Computed values

[ωB97M-V/SMD//B3LYP-D4] the aqueous cleavage of the Ta-O bond of TaO(OH)2-OTaO(OH)2 (a cluster model of Ta2O5) by HO2⁻ (keeping its O-O bond), 3 further explicit waters, etchant at 1 mol/L, a path on which the metal first binds the new group (remark: this method missed its lab check; includes the metal's uptake of water; the metal may hold too few waters; forms with a further bridge, which can be much lower, were left out): Gibbs free energy of the reactant complex relative to the separated reactants at 25 °C = -125.6 kJ/mol, Gibbs energy of activation Δ‡G for TS1 measured from the isolated reactants (formation of the Ta-O bond, 25 °C) = -119.9 kJ/mol, relative free energy ΔG of IM1 at 25 °C (bond still intact, new ligand other than water at the metal centre, separated reactants taken as zero) = -134.0 kJ/mol, Gibbs free energy of the second transition state (H transfer) relative to the separated reactants at 25 °C = -127.1 kJ/mol, Gibbs energy of the 2nd intermediate with respect to the infinitely separated reactants at 25 °C (bond retained, new group other than water coordinated to the metal) = -157.9 kJ/mol, Gibbs free energy of the third intermediate (bond intact, new non-water ligand on the metal) relative to the separated reactants at 25 °C = -175.8 kJ/mol
[r2SCAN-D4/SMD//B3LYP-D4] the aqueous cleavage of the Al-N bond of Al(NH2)2(NH3)-NHAl(NH2)2(NH3) (a cluster model of AlN) by HF2⁻, 3 further explicit waters, etchant at 1 mol/L, a path on which the metal first binds the new group (remark: this method missed its lab check; includes the metal's uptake of water; the metal may hold too few waters; forms with a further bridge, which can be much lower, were left out): Gibbs free energy of the reactant complex relative to the separated reactants at 25 °C = -205.5 kJ/mol, Gibbs energy of activation Δ‡G for TS1 measured from the isolated reactants (formation of the Al-F bond, 25 °C) = -176.3 kJ/mol, G_rel of the intermediate after coordination of a new non-water ligand to the metal and before bond cleavage (25 °C, reference: separated reactants) = -217.0 kJ/mol, relative free energy of TS2 at 25 °C (Al-N cleavage, separated reactants taken as zero) = -171.7 kJ/mol, Gibbs energy ΔG of the post-reactive complex relative to the reactants at infinite separation (25 °C) = -238.2 kJ/mol
[PBE0-D3(BJ)/SMD//B3LYP-D4] aqueous-phase B–O hydrolysis of the borosilicate glass model B(OH)2–OSi(OH)3 with H3O⁺ as the acid, 6 additional explicit water molecules, 1 M etchant, associative mechanism (remark: this method missed its lab check; probably too high, as the hydronium must stay beside the bond): Gibbs free energy of the reactant complex relative to the separated reactants at 25 °C = 6.8 kJ/mol, Gibbs energy of activation Δ‡G for TS1 measured from the isolated reactants (formation of the B-O bond, 25 °C) = 50.6 kJ/mol, ΔG of the first intermediate (adduct) vs. separated reactants at 25 °C = 37.0 kJ/mol, ΔG(IM2) relative to isolated reactants (adduct, T = 25 °C) = 51.3 kJ/mol, Gibbs energy ΔG of the post-reactive complex relative to the reactants at infinite separation (25 °C) = 18.7 kJ/mol
[PBE0-D3(BJ)/SMD//B3LYP-D4] the aqueous cleavage of the Ga-N bond of Ga(OH)2(H2O)-NHGa(OH)2(H2O) (a cluster model of GaN) by acetic acid, 3 further explicit waters, etchant at 1 mol/L, a path on which the metal first binds the new group (remark: this method missed its lab check; includes the metal's uptake of water; the metal may hold too few waters; forms with a further bridge, which can be much lower, were left out): Gibbs free energy of the reactant complex relative to the separated reactants at 25 °C = -9.8 kJ/mol, G_rel of the intermediate after coordination of a new non-water ligand to the metal and before bond cleavage (25 °C, reference: separated reactants) = -21.9 kJ/mol
[PBE0-D3(BJ)/SMD//B3LYP-D4] Si–O bond scission in Si(OSiH3)F2-OSiH3, a molecular model of SiO2, via acidic hydrolysis with H3O⁺ in water, 6 additional explicit water molecules, 1 M etchant, associative mechanism (remark: this method missed its lab check; probably too high, as the hydronium must stay beside the bond): Gibbs free energy of the reactant complex relative to the separated reactants at 25 °C = 34.7 kJ/mol, Gibbs energy of activation Δ‡G for TS1 measured from the isolated reactants (formation of the Si-O bond, 25 °C) = 62.7 kJ/mol, ΔG of the first intermediate (adduct) vs. separated reactants at 25 °C = 45.7 kJ/mol, Gibbs free energy of the second transition state (H transfer) relative to the separated reactants at 25 °C = 49.9 kJ/mol, ΔG(IM2) relative to isolated reactants (adduct, T = 25 °C) = 46.9 kJ/mol, free energy of the third activated complex (H transfer) relative to the sum of the individual reactant free energies at 25 °C = 56.2 kJ/mol
[LC-ωPBE-D3(BJ)/SMD//B3LYP-D4] the aqueous oxidation of the Si-H bond of Si(OSiH3)(SiH3)2-H (a cluster model of silicon's native oxide) by H2SO5, 3 further explicit waters, etchant at 1 mol/L, its parts already together, one-step oxidation (remark: this method missed its lab check): Gibbs free energy of the reactant complex relative to the separated reactants at 25 °C = 25.6 kJ/mol, transition-state Gibbs free energy relative to separated reactants, Si-O and H-O formation, Si-H and O-O cleavage and H transfer at 25 °C = 145.7 kJ/mol, Gibbs energy ΔG of the post-reactive complex relative to the reactants at infinite separation (25 °C) = -429.3 kJ/mol
[PBE0-D3(BJ)/SMD//B3LYP-D4] aqueous cleavage of the Ge-H bond of GeH3-H by F⁻ with NH4⁺, adduct-free direct pathway, 1 M etchant as a preformed complex, 3 added explicit waters (remark: this method missed its lab check): Gibbs free energy of the reactant complex relative to the separated reactants at 25 °C = 27.1 kJ/mol, Gibbs energy of the activated complex minus that of the isolated reactants at 25 °C (Ge–F formation and Ge–H rupture with transfer of hydrogen) = 140.9 kJ/mol, Gibbs energy ΔG of the post-reactive complex relative to the reactants at infinite separation (25 °C) = 51.2 kJ/mol
[ωB97M-V/SMD//B3LYP-D4] the aqueous cleavage of the Si-O bond of Si(NH2)3-OSiH3 (a cluster model of silicon oxynitride) by F⁻ with NH4⁺, 3 further explicit waters, etchant at 1 mol/L, its parts already together, associative path (remark: this method missed its lab check): Gibbs free energy of the reactant complex relative to the separated reactants at 25 °C = 33.6 kJ/mol, Gibbs energy of activation for TS1 measured from the separated reactants (Si-O formation and H transfer, 25 °C) = 55.2 kJ/mol, ΔG of the first intermediate (adduct) vs. separated reactants at 25 °C = -2.6 kJ/mol, Gibbs free energy of the second transition state (H transfer) relative to the separated reactants at 25 °C = 12.3 kJ/mol, ΔG(IM2) relative to isolated reactants (adduct, T = 25 °C) = -19.5 kJ/mol, Gibbs free energy of TS3 (Si-F bond formation) relative to the separated reactants at 25 °C = 22.0 kJ/mol
[LC-ωPBE-D3(BJ)/SMD//B3LYP-D4] Sc–O bond cleavage in the scandium silicate cluster model Sc(OH)2(H2O)–OSi(OH)3 by HF with H3O⁺ in aqueous solution, reactants plus 3 explicit H2O, preformed etchant complex conc. 1 M, incoming group attaches to the metal first (remark: this method missed its lab check; includes the metal's uptake of water; the metal may hold too few waters; forms with a further bridge, which can be much lower, were left out): Gibbs free energy of the reactant complex relative to the separated reactants at 25 °C = -121.7 kJ/mol, Gibbs energy of activation Δ‡G for TS1 measured from the isolated reactants (formation of the Sc-F bond, 25 °C) = -89.9 kJ/mol, relative free energy ΔG of IM1 at 25 °C (bond still intact, new ligand other than water at the metal centre, separated reactants taken as zero) = -145.4 kJ/mol, TS2 free energy vs. free reactants (2 H transfers, 25 °C) = -108.3 kJ/mol, Gibbs energy of the 2nd intermediate with respect to the infinitely separated reactants at 25 °C (bond retained, new group other than water coordinated to the metal) = -118.9 kJ/mol, G(TS3, Sc-O breaking) − ΣG(isolated reactants) at 25 °C = -92.7 kJ/mol
[LC-ωPBE-D3(BJ)/SMD//B3LYP-D4] hydrolytic Si–N scission by the acid H3O⁺(aq) in a SiF3-NHSi(NH2)3 cluster representing silicon nitride, 3 additional explicit water molecules, 1 M etchant, associative mechanism (remark: this method missed its lab check): Gibbs free energy of the reactant complex relative to the separated reactants at 25 °C = -8.0 kJ/mol, Gibbs energy of activation Δ‡G for TS1 measured from the isolated reactants (formation of the Si-O bond, 25 °C) = -0.6 kJ/mol, ΔG of the first intermediate (adduct) vs. separated reactants at 25 °C = -28.4 kJ/mol, ΔG(IM2) relative to isolated reactants (adduct, T = 25 °C) = -47.2 kJ/mol, free energy of the third activated complex (H transfer) relative to the sum of the individual reactant free energies at 25 °C = -17.1 kJ/mol, Gibbs energy ΔG at 25 °C of the third intermediate (an adduct) referenced to infinitely separated reactants = -38.7 kJ/mol
[ωB97M-V/C-PCM//B3LYP-D4] aqueous-phase scission of the silicon–germanium bond in Si(OH)3-Ge(SiH3)3 (a molecular model for SiGe) by the OH⁻ ion, 3 additional explicit water molecules, 1 M etchant, associative mechanism (remark: this method missed its lab check): Gibbs free energy of the reactant complex relative to the separated reactants at 25 °C = -20.7 kJ/mol, Gibbs energy of activation for TS1 measured from the separated reactants (Si-O formation and H transfer, 25 °C) = 32.4 kJ/mol, ΔG of the first intermediate (adduct) vs. separated reactants at 25 °C = -9.1 kJ/mol, ΔG of the second intermediate vs. separated reactants (bond broken, new group bound to the center, 25 °C) = -79.1 kJ/mol, free energy of the third activated complex (H transfer) relative to the sum of the individual reactant free energies at 25 °C = -45.5 kJ/mol, Gibbs energy ΔG of the post-reactive complex relative to the reactants at infinite separation (25 °C) = -81.7 kJ/mol
[ωB97M-V/SMD//B3LYP-D4] the aqueous cleavage of the Zr-O bond of Zr(OH)3-OZr(OH)3 (a cluster model of ZrO2) by H2PO4⁻, 3 further explicit waters, etchant at 1 mol/L, a path on which the metal first binds the new group (remark: this method missed its lab check; includes the metal's uptake of water; the metal may hold too few waters; forms with a further bridge, which can be much lower, were left out): Gibbs free energy of the reactant complex relative to the separated reactants at 25 °C = -75.7 kJ/mol, Gibbs energy of activation for TS1 measured from the separated reactants (Zr-O formation and H transfer, 25 °C) = -68.0 kJ/mol, Gibbs energy of the 2nd intermediate with respect to the infinitely separated reactants at 25 °C (bond retained, new group other than water coordinated to the metal) = -86.5 kJ/mol, G(TS3, Zr-O breaking) − ΣG(isolated reactants) at 25 °C = -68.6 kJ/mol, Gibbs energy ΔG of the post-reactive complex relative to the reactants at infinite separation (25 °C) = -101.6 kJ/mol
[PBE0-D3(BJ)/SMD//B3LYP-D4] Ge-F bond cleavage in Ge(OH)3-F by HF in the presence of H3O⁺ in water, with 3 extra water molecules treated explicitly, 1 mol L⁻¹ preassembled etchant, via an associative pathway (remark: this method missed its lab check): Gibbs free energy of the reactant complex relative to the separated reactants at 25 °C = 18.2 kJ/mol, Gibbs energy of activation for TS1 measured from the separated reactants (Ge-F formation and H transfer, 25 °C) = 36.2 kJ/mol, ΔG_IM relative to the sum of the isolated reactants (adduct intermediate, T = 25 °C) = 12.2 kJ/mol, free energy of the second transition state (Ge–F bond breaking and hydrogen transfer) with respect to the isolated reactants at 25 °C = 33.0 kJ/mol, Gibbs energy ΔG of the post-reactive complex relative to the reactants at infinite separation (25 °C) = 19.6 kJ/mol
[ωB97M-V/SMD//B3LYP-D4] Sc–O bond scission in Sc(OH)2(H2O)-OSc(OH)2(H2O), a molecular model of Sc2O3, via acidic hydrolysis with H3O⁺ in water, with 3 extra water molecules treated explicitly, 1 mol L⁻¹ etchant, via hydrolysis (remark: this method missed its lab check; includes the metal's uptake of water; the metal may hold too few waters; forms with a further bridge, which can be much lower, were left out): Gibbs free energy of the reactant complex relative to the separated reactants at 25 °C = -131.9 kJ/mol, activation free energy ΔG‡ for breaking the Sc-O bond at 25 °C (referenced to infinitely separated reactants) = -82.0 kJ/mol, Gibbs energy ΔG of the post-reactive complex relative to the reactants at infinite separation (25 °C) = -94.8 kJ/mol
[LC-ωPBE-D3(BJ)/SMD//B3LYP-D4] rupture of the Si–N linkage upon HF2⁻ attack on Si(OH)3–NHSiH3 (a molecular model of silicon nitride) in aqueous media, with 1 more explicit water and 1 M etchant, adduct-forming associative path (remark: this method missed its lab check; with so few waters the separated reactants lie too high, so the etchant seems too reactive): Gibbs free energy of the reactant complex relative to the separated reactants at 25 °C = 13.0 kJ/mol, Gibbs energy of activation Δ‡G for TS1 measured from the isolated reactants (formation of the Si-F bond, 25 °C) = 44.2 kJ/mol, ΔG of the first intermediate (adduct) vs. separated reactants at 25 °C = 28.0 kJ/mol, TS2 free energy vs. free reactants (2 H transfers, 25 °C) = 64.8 kJ/mol, ΔG(IM2) relative to isolated reactants (adduct, T = 25 °C) = 14.0 kJ/mol, G(TS3, Si-N breaking) − ΣG(isolated reactants) at 25 °C = 22.7 kJ/mol
[PBE0-D3(BJ)/SMD//B3LYP-D4] aqueous cleavage of the Si-O bond of SiF-O at a corner of the cube Si8O12, whose other corners bear H (a cluster model of SiO2) by OH⁻, 3 additional explicit water molecules, 1 M etchant, associative mechanism (remark: this method missed its lab check): Gibbs free energy of the reactant complex relative to the separated reactants at 25 °C = 39.0 kJ/mol, Gibbs energy of activation Δ‡G for TS1 measured from the isolated reactants (formation of the Si-O bond, 25 °C) = 59.2 kJ/mol, ΔG_IM relative to the sum of the isolated reactants (adduct intermediate, T = 25 °C) = -21.3 kJ/mol, relative free energy of TS2 at 25 °C (Si-O cleavage, separated reactants taken as zero) = 14.1 kJ/mol, Gibbs energy ΔG of the post-reactive complex relative to the reactants at infinite separation (25 °C) = -33.7 kJ/mol